When hexagonal Ni₇AuIn₄ (P6̄m2) (8 GPa) is calculated with DFT (PBEsol), the calculated band gap is 0.00 eV.
When orthorhombic InSnO₃Br (Pmmm) is calculated with DFT (PBEsol) (remark: doubtful), the N(E) within ~0.2 eV of EF is 0.111 states/eV per atom.
We ran DFT (PBE) on tetragonal WSi₂ (under biaxial strain of -1.5% in the (001) plane) and found that its lowest optical phonon frequency at Γ (imaginary shown as negative) is 270.1 cm-1.
When TiSe2 (P63/mmc) (at 2 GPa) is calculated with DFT (r2SCAN) (remark: doubtful: it includes the strain energy of another functional's geometry), the relative enthalpy (1T phase taken as zero) is 130.2 meV per atom.
When tetragonal ZrO₂ (P4₂/mnm) (in the unit cell of TiO₂) is calculated with DFT (PBE), the calculated band gap is 3.97 eV. When ZrO2 (phase not stated) is measured, the band gap is 5.8 eV (gate oxide).
When monoclinic LiScAs₂O₇ (C2) is calculated with DFT (PBEsol), the volume is 12.5 Å^3/atom.
We ran DFT (PBEsol) on cubic TaRu₂Ag (Fm3̄m) (20 GPa) and found that its N(E) within ~0.2 eV of EF is 1.182 states/eV per atom and its mean Fermi speed is 3.396 10⁵ m/s.
We ran DFT (r2SCAN) on rhombohedral Cd₄SnSeTe₄ (R3m) (remark: doubtful) and found that its N(E) within ~0.2 eV of EF is 0.153 states/eV per atom.
We ran GFN1-xTB (tight binding) on rhombohedral ZrSi₃C₂Ge₂ (R3m) (10 GPa) and found that its N(E) within ~0.2 eV of EF is 0.524 states/eV per atom.
When orthorhombic NbW (Cmmm) is calculated with DFT (PBE), the N(E) within ~0.2 eV of EF is 0.675 states/eV per atom.
When monoclinic Nb₄AsP₃ (C2) (+3% [010] uniaxial strain) is calculated with DFT (LDA) (remark: doubtful), the N(E) within ~0.2 eV of EF is 0.152 states/eV per atom.
When trigonal ZrWAlC (P3̄m1) (P3m1 ordered phase, 0% dissimilar pairs) is calculated with rSCAN, the calculated band gap is 0.00 eV.
We ran DFT (PBEsol) on monoclinic ReWMoO₉ (P2/m) and found that its N(E) within ~0.4 eV of EF is 0.125 states/eV per atom.
We ran DFT (PBEsol) on monoclinic AlB₃N₃P (Cm) (ε_biax = +3% in the (001) plane, all other strains zero) and found that its strain energy is 21.34 meV per atom and its average in-plane normal stress (+ tensile, − compressive) is 11.08 GPa.
We ran HSE06@PBE on trigonal GaAlAs₂ (P3m1) (in the unit cell of GaAlP₂) and found that its calculated band gap is 1.82 eV.
We ran DFT (r2SCAN) on orthorhombic Sn₃Si₃C₂Ge₄ (Pmm2) (under biaxial strain of -1% in the (100) plane) and found that its distance from germanium to the furthest atom in its first coordination sphere is 2.567 Å and its strain along the (100) plane normal is 0.795 %.